Computed values

With LDA, we obtain for L12 Pd3Au a density of states within about 0.2 eV of the Fermi energy of 1.383 states/eV per atom. Calculations on TiZnAl [P-6m2] with HSE06 yield a density of states within about 0.2 eV of the Fermi energy of 0.309 states/eV per atom, an avg. Fermi velocity v_F of 4.917 10⁵ m/s, a shear modulus (VRH average) of 89.12 GPa, an E_Hill of 213.4 GPa, a second-order elastic constant C11 of 234.0 GPa and a second-order elastic constant C12 of 71.69 GPa. With r2SCAN, we obtain for Zr2VAl3 [R-3m] (+1.2% uniaxial strain parallel to [0001]) a density of states within about 0.2 eV of the Fermi energy of 0.733 states/eV per atom, a spin polarization ratio near the Fermi energy of 0.58 %, a highest spin moment of any atom of 1.401 μB, an E_strained − E_unstrained of 1.617 meV per atom and a uniaxial stress (tension positive) of 2.402 GPa. With LDA, we obtain for PdLiIn2 [Fm-3m] a density of states within about 0.2 eV of the Fermi energy of 0.249 states/eV per atom and an avg. Fermi velocity v_F of 10.68 10⁵ m/s. Calculations on HfZr2Ru3 [P4/mmm] (uniaxial strain ∥ [001]: -4.5%, transverse dimensions constant) with OFR2 yield a density of states within about 0.2 eV of the Fermi energy of 0.297 states/eV per atom, an E_strained − E_unstrained of 44.71 meV per atom and a uniaxial stress (tension positive) of -19.08 GPa. Calculations on ordered In0.75Ga0.25P0.25Sb0.75 [R3m] (1 GPa) with r2SCAN yield a density of states within about 0.2 eV of the Fermi energy of 0.029 states/eV per atom. With r2SCAN, we obtain for VCu [P4/mmm] (remark: doubtful) a density of states within about 0.2 eV of the Fermi energy of 1.003 states/eV per atom and an avg. Fermi velocity v_F of 4.228 10⁵ m/s. Calculations on Ba2CoGa [R3m] (uniaxial strain ∥ [11-20]: +1%, transverse dimensions constant) with r2SCAN yield a density of states within about 0.2 eV of the Fermi energy of 1.190 states/eV per atom, an E_strained − E_unstrained of 0.310 meV per atom and a uniaxial stress (tension positive) of 0.299 GPa. Calculations on NbNi [P4/nmm] with HISS yield a density of states within about 0.2 eV of the Fermi energy of 0.433 states/eV per atom, an avg. Fermi velocity v_F of 5.263 10⁵ m/s, a shear modulus (VRH average) of 84.23 GPa, an E_Hill of 224.4 GPa, a second-order elastic constant C11 of 302.0 GPa and a second-order elastic constant C12 of 194.5 GPa. When NbNi (amorphous) is measured, the Young's modulus is 129 GPa. Calculations on SrHgIn2Ge [I4mm] (-2.4% biaxial strain in the (110) plane, other dimensions held) with LDA yield a density of states within about 0.2 eV of the Fermi energy of 0.298 states/eV per atom. Calculations on NbWSiC3 [P3m1] ((10-10) biaxial strain, ε = -1.6%) with PBEsol yield a density of states within about 0.2 eV of the Fermi energy of 0.420 states/eV per atom, an E_strained − E_unstrained of 8.785 meV per atom and an average in-plane stress (tensile positive) of -7.266 GPa. With r2SCAN, we obtain for HgNi [Pm-3m] ((001) biaxial strain, ε = -2.25%) a density of states within about 0.2 eV of the Fermi energy of 0.587 states/eV per atom, an avg. Fermi velocity v_F of 5.545 10⁵ m/s, an E_strained − E_unstrained of 1.377 meV per atom and an average in-plane stress (tensile positive) of -0.268 GPa.